Simulation summary

formula; symmetry; theory; density of states within about 0.4 eV of the Fermi level [states/eV per atom]
AgAuGe₂Se₂S₄; No. 8; HSE06+D3(BJ); 0.282